First-principles data

| Crystal | Space group | System | Functional | Remark | Result |
|---|---|---|---|---|---|
| the gas-phase dissociation HCHO → CH2 + O | - | - | CCSD(T)//ωB97X-D3(BJ) | not checked against measurements | bond dissociation energy D_0 7.62 eV |
| TaC | Fm-3m | neutral Ta vacancy, removed Ta referred to the pure element | r²SCAN+rVV10 on rescaled r²SCAN geometries | not checked against measurements | formation energy E_f 3.57 eV |
| La on Al's site in a stack of amorphous Al2O3 between Mo(110) electrodes | - | 5.6 Å from the electrode's outer plane at interface 1, in the amorphous Al2O3, at a site bonded to 4 O, 8.9×10¹³ per cm² | DFT-HSE06 | one site in one model; includes a wider rearrangement of the stack; a hybrid's energy for a metal is a doubtful reference; not checked against measurements | formation energy at the electrode's Fermi level (against double hcp La and fcc Al) -1.34 eV |
| [Cr(C₂H₃N₃)(OH)(H₂O)₄]²⁺ dissolved in water | - | octahedral, quartet, ligand bound by 1 ring N, protonated at ring N; ligand, in any protonation state: 1,2,4-triazole | B3LYP-D4/C-PCM with no outer waters | - | distance from the Cr center to the ligand's coordinated ring nitrogen 2.043 Å; Cr–O distance to the hydroxido ligand 1.857 Å; minimum Cr–O(H2O) bond distance 2.028 Å; longest Cr–O(aqua) distance 2.076 Å |
| amorphous Si₃N₄ with 4.3×10¹⁴ cm⁻² NH₂ and 4.3×10¹⁴ cm⁻² NH | - | reaction N-H* + HfCl4 → N-HfCl3* + HCl at a full inhibitor layer of butyltrihydroxysilane (bound by Si(nBu)(OH)3 + NH2* → SiC4H11O3* + NH3; 3.4 per nm²), 1.16 nm² periodic slab model | optB88-vdW//r²SCAN+rVV10 | not checked against measurements; its edge-sharing tetrahedra may be unusually reactive; one patch of a glass that a learned potential made; the separated products may be too high; the slab has a lower form | reaction energy from the separated reactants to the separated products 1.06 eV |
| one Pt atom on free-standing single-layer h-BN with one missing B atom, under 6% biaxial tensile strain | - | - | rev-vdW-DF2 on r²SCAN+rVV10 geometries | the same calculation in r2SCAN+rVV10 missed its lab check | E_bind at the most favourable binding site, free-atom reference, positive when bound 7.76 eV; relative energy of the permeation transition state (reference: isolated atom) -7.34 eV; energy of the most strongly bound site measured from the adatom state on the pristine sheet -5.53 eV; transition-state energy of through-layer migration, adatom on the pristine layer as reference -5.11 eV |
| Si(100)-2×1:H, with a single H on every dimer atom | - | reaction AcOH → OAc* + H* (by O-H scission, opening one of the surface's Si-Si bonds; AcOH = acetic acid), 1.18 nm² periodic slab, gas held at 10 Pa | transition-state theory on optB88-vdW//r²SCAN+rVV10 | r2SCAN+rVV10 missed its lab check on sticking probabilities; with estimated vibrations | base-10 logarithm of the per-site net rate in s⁻¹ at 150 °C, assuming no competing reactions -12.8; base-10 logarithm of the per-site net rate in s⁻¹ at 250 °C, assuming no competing reactions -10.3; base-10 logarithm of the per-site net rate in s⁻¹ at 350 °C, assuming no competing reactions -8.6; base-10 logarithm of the per-site net rate in s⁻¹ at 450 °C, assuming no competing reactions -7.5 |
| bare Ru(0001) versus methylated amorphous SiO₂ (a model of SiOCH), with 2.8 Si-CH₃ and 1.4 OH per nm² | - | initial uptake of bis(ethylcyclopentadienyl)ruthenium after the inhibitor (dimethylamino)trimethylsilane (100 Pa; a layer with a one-molecule gap in each cell wherever it stays, which leaves SiOCH with none), partial pressure of the precursor: 10 Pa | transition-state theory on rev-vdW-DF2//r²SCAN+rVV10 (no better than guessing on published processes) | this method missed its lab check on sticking probabilities; first steps on ideal surfaces, not a film's selectivity; one patch of a glass that a learned potential made; the slab may have a lower form; this approach missed its lab check on selectivity; uptake on Ru(0001) may be too high; uptake on SiOCH may be too high | base-10 logarithm of the uptake rate on Ru(0001) relative to SiOCH at 250 °C 17.8; base-10 logarithm of the uptake rate on Ru(0001) relative to SiOCH at 350 °C 15.0 |
| the reaction SiH2* → SiH* + H* on Co/Si-terminated CoSi(100) precovered with 12.8 Si per nm² | - | 1.17 nm² cell | harmonic transition-state theory on optB88-vdW//rev-vdW-DF2 | the same calculation in rev-vdW-DF2 missed its lab check on clean surfaces' barriers; the surface itself rearranges | log10 of the forward rate constant in s⁻¹ at 200 °C 4.2; log10 of the forward rate constant in s⁻¹ at 300 °C 5.8; log10 of the forward rate constant in s⁻¹ at 400 °C 6.8 |
| H at the Mo/TiN coincidence phase boundary, (110) plane of Mo against the Ti-terminated (111) plane of TiN | - | 0.98 nm² of interface per solute atom, surface cell ratio 14:13, relative rotation 0.8°, residual TiN strain 0.2% / -2.7% | DFT-PBEsol | the same calculation in r2SCAN missed its lab check; an idealized interface, with no sites tried inside the TiN | free-surface minus interface segregation energy per solute atom (Rice-Wang, negative = embrittling), with the solute on the Mo fracture surface -0.29 eV |
| fragmentation of HI into iodine and hydrogen atoms in the vapor phase | - | - | PBE0-D3(BJ)//ωB97X-D3(BJ) | not checked against measurements | bond dissociation energy D_0 2.93 eV |
| low-density a-InGaZnO₄ model with ρ = 4.75 g·cm⁻³ | - | O atom (bonded to 2 In and 1 Ga; 3.14 Å from the defect) at interstitial H (charge -1; as a hydroxyl; nearest metals Zn at 2.5 Å, In at 2.9 Å, Ga at 3.3 Å, Ga at 3.4 Å and Zn at 3.6 Å) | HSE06 on r²SCAN geometries | such values missed their lab check; a learned potential made the glass; it may ionize in a larger cell; metals trap two of the electrons, and in HSE06 such forms are almost never as stable as charge +1 | C_Q (e²qQ/h) of ¹⁷O 5.04 MHz |
| Ti3SiC2 | P63/mmc | Ru on Ti's site, the lowest of the inequivalent sites | PBEsol on r²SCAN geometries | not checked against measurements | E_sol(Ru), μ_Ru = E_bulk(Ru), μ_Ti = E_bulk(Ti) 1.90 eV |
| m-Hf₀.₅Zr₀.₅O₂ (-111) slab in vacuum (P21/c, 6 cation layers) | - | Hf and Zr in alternate planes, bare, doped with 2 La for Hf and 1 O vacancy per 44 Å² cell, dopants in the second cation layer | r²SCAN+rVV10 | this method missed its lab check; includes a move of the O vacancy to the surface | E_seg vs. slab center (negative favors segregation) -0.357 eV per La |
| H_i near the SiO₂/Si₀.₅Ge₀.₅(001) interface, Si₀.₅Ge₀.₅ coherently strained to Si | - | 0.4 Å into the amorphous SiO2 from interface 1, bonded to 1 Si at charge +1, bonded to 1 Si at charge -1, Fermi level at the VBM of Si0.5Ge0.5, against H2 molecules | DFT-HSE06 | one site in one model; includes a wider rearrangement of the stack; not checked against measurements | E_f (q = -1) 1.09 eV |
| gas-phase reaction Al(hfac)3 + H2O → Al(OH)(hfac)2 + Hhfac | - | hfac: hexafluoroacetylacetonato | transition-state theory on r²SCAN-D4//PBE0-D3(BJ) | not checked against measurements; the saddle lies below the separated products; the barrier from the reactants' complex may be much higher | log10 of the pseudo-first-order rate coefficient (s⁻¹) at 200 °C under 100 Pa of the co-reactant -6.7; log10 of the pseudo-first-order rate coefficient (s⁻¹) at 300 °C under 100 Pa of the co-reactant -5.0; log10 of the pseudo-first-order rate coefficient (s⁻¹) at 400 °C under 100 Pa of the co-reactant -3.8 |
| hydroxylated m-ZrO₂(-111), bridging OH coverage 4.5 nm⁻² | - | reaction O-[C3H9Si]* + Ru(EtCp)2 → O-Ru(EtCp)* + [C3H9Si]EtCp (Ru(EtCp)2 = bis(ethylcyclopentadienyl)ruthenium) at a full inhibitor layer of (dimethylamino)trimethylsilane (bound by SiMe3(NMe2) + H* → SiC3H9* + C2H7N; 3.0 per nm²), 1.33 nm² periodic slab, gas held at 10 Pa | transition-state theory on rev-vdW-DF2//r²SCAN+rVV10 | not checked against measurements; from a constrained structure, not a true saddle; with estimated vibrations | lg(k/s⁻¹) for the reaction starting from the adsorbed state, 250 °C -47.2 |
| indium zinc oxide (amorphous, 2 In per 1 Zn) | - | In atom (with a share of the trapped electrons; neighbours O at 2.14, 2.23, 2.23, 2.26 and 2.48 Å; nearest metal Zn at 3.07 Å; 3.73 Å from the defect) at interstitial H (charge -1; as a hydroxyl; nearest metals Zn at 2.6 Å, In at 2.7 Å, In at 2.8 Å, Zn at 2.9 Å and In at 3.1 Å) | HSE06 on r²SCAN geometries | such values missed their lab check, which had only other elements; a learned potential made the glass; it may ionize in a larger cell; metals trap two of the electrons, and in HSE06 such forms are almost never as stable as charge +1 | C_Q(¹¹⁵In) -86 MHz; EFG asymmetry parameter η 0.48 |
| oxidation of the Ga–P bond in the GaP cluster model GaCl₂(H₂O)-PH₂ by H₂O₂ in aqueous solution | - | stepwise oxidative pathway, 1 M etchant, 3 added explicit waters | r²SCAN-D4/SMD//B3LYP-D4 | this method missed its lab check; the change with temperature is unreliable; B3LYP-D4 and ωB97M-V disagree, so the saddle may be misplaced; the metal has fewer neighbors than in many solids, so may react far more easily than its film; the metal may hold too few waters; ωB97M-V's barriers on metals are below measured ones | log10 of the reaction rate per bond in 1/s from the Eyring equation at 80 °C with 1 M etchant 4.6 |
| non-crystalline Al₂O₃ with 7.2 surface OH groups per square nanometer | - | reaction SiMe3Cl → SiC3H9* + Cl* (SiMe3Cl = chlorotrimethylsilane), 1.11 nm² periodic slab model | ωB97M-V//r²SCAN+rVV10 | not checked against measurements; one patch of a glass that a learned potential made; the slab has a lower form | ΔE, separated reactants → adsorbed products -0.93 eV |
| 2H-tungsten disulfide | - | point defect Pdᵢ | DD-RSH-CAM | - | dNN(Pd–S) at q = 0 2.20 Å |
| NiCl₂ surface with (10-14) orientation | - | reaction Ni(hfac)* + Cl* + Hhfac(g) → Ni(hfac)2* + HCl(g) at a top Ni atom (originally bonded to 5 Cl), in-plane supercell area: 1.44 nm2 | r²SCAN+rVV10 | not checked against measurements; crowded by its periodic images | reaction energy for uptake of the ligand 0.05 eV |
| gaseous InMe(AsH3) | - | name: (arsine)(methyl)indium | CCSD(T)//ωB97X-D3(BJ) | not checked against measurements; more diffuse functions might bind the anion more | electron affinity E(optimized neutral) − E(optimized anion) 0.13 eV; anion vertical electron detachment energy (VEDE) 0.24 eV |
| bare Cu(100) | - | ordered monolayer of the phosphonic acid C11H25O3P (R-PO(OH)2 → RPO3H* + ½ H2, R = undecyl), 5.26 molecules per nm², 2 per cell | BEEF-vdW on rev-vdW-DF2 geometries | not checked against measurements | bare-substrate work function 4.73 eV |
| Al (aluminum) | Fm-3m, No. 225 | (100) biaxial tension, equal in-plane strains, zero out-of-plane normal stress | DFT-r2SCAN | - | average biaxial true stress at 9.5% equibiaxial strain 7.39 GPa; average biaxial true stress at 10% equibiaxial strain 6.83 GPa |
| C-covered Ru(10-15) surface (atomic C adlayer) | - | periodic surface cell of 1.35 square nanometres | rev-vdW-DF2 | the surface itself rearranges | work function Φ at 8.9 nm⁻² 5.45 eV; mean net charge per adsorbate from Bader analysis, coverage 8.9 per nm² -0.67 e; work function Φ at 12.6 nm⁻² 5.67 eV; mean net charge per adsorbate from Bader analysis, coverage 12.6 per nm² -0.65 e; work function Φ at 13.3 nm⁻² 5.69 eV; mean net charge per adsorbate from Bader analysis, coverage 13.3 per nm² -0.60 e |
| gas-phase dissociation AlCl(OiPr)⁺ (rearranged) → Al(OiPr)⁺ + Cl | - | - | ωB97M-V//ωB97X-D3(BJ) | not checked against measurements | dissociation energy at 0 K 4.55 eV |
| non-crystalline SiO₂ with 4.1 surface OH per nm² | - | reaction O-H* + SiMe2(NMe2)2 → O-SiMe2(NMe2)* + HNMe2 (first ligand exchange), 1.45 nm² simulation cell | ωB97M-V//r²SCAN+rVV10 | r2SCAN+rVV10 missed its lab check on barriers; a higher saddle may lie on the way; one patch of a glass that a learned potential made; the saddle covers only a later part of the step | forward barrier from the beginning of the reaction path 0.55 eV; apparent activation energy (TS relative to the separated reactants) -0.75 eV |
| a parallel bilayer of CdI2-type CaCl2 on InSe in AbbA CaB stacking | - | sites lettered from the bottom, anions in capitals, strained to a common lattice | rev-vdW-DF2 with spin-orbit coupling | not checked against measurements | VBM energy at 0.19 of the way from Γ to K, with the vacuum level above the slab set to zero -6.043 eV; layer 1 character of the valence-band maximum (bottom layer = 1) 96 %; layer 2 character of the valence-band maximum (bottom layer = 1) 4 %; EC(Γ) − E_vac,top -4.611 eV; wavefunction weight on layer 1 from the bottom at the conduction band edge Ec 97 %; wavefunction weight on layer 2 from the bottom at the conduction band edge Ec 3 % |
| non-crystalline Ta₂O₅ with 4.7 surface OH groups per square nanometer | - | reaction O-H* + Ru(EtCp)2 → O-Ru(EtCp)* + EtCpH (Ru(EtCp)2 = bis(ethylcyclopentadienyl)ruthenium), 1.27 nm² periodic slab, gas held at 10 Pa | transition-state theory on optB88-vdW//r²SCAN+rVV10 | r2SCAN+rVV10 missed its lab check on sticking probabilities; one patch of a glass that a learned potential made; the slab has a lower form | base-10 logarithm of the per-site net rate in s⁻¹ at 150 °C, assuming no competing reactions -6.2; base-10 logarithm of the per-site net rate in s⁻¹ at 250 °C, assuming no competing reactions -2.1; base-10 logarithm of the per-site net rate in s⁻¹ at 350 °C, assuming no competing reactions -1.6; base-10 logarithm of the per-site net rate in s⁻¹ at 450 °C, assuming no competing reactions -1.6 |
| Cu substituting for Ni at the Σ5 (310)[001] symmetric tilt grain boundary in NiAl with the CsCl structure | - | 1 solute atom per 0.78 nm² | RPBE | not checked against measurements | impurity segregation energy at the most favourable site with respect to a substitutional lattice site in bulk NiAl (negative = exothermic) -0.25 eV |
| 4H-silicon carbide | - | point defect Pd_Si, Si(h) site, total magnetization 2 μ_B (q = 0) and 3 μ_B (q = -1) | DD-r²SCAN | such values missed their lab check | emission bandwidth at 0 K for electron capture by a center of charge 0 0.37 eV; FWHM at 0 K of the luminescence from hole capture by a centre of charge -1 0.35 eV |